Computed values

tantalum telluride (Ta2Te3), sheet | r2SCAN+SOC | E_vac − E_F: 4.72 eV